First-principles data

According to r2SCAN, a NbMo8(1 1 0) slab in I4/mmm (13.3 Å thick film) has a DOS within ~0.2 eV of EF of 0.679 states/eV per atom.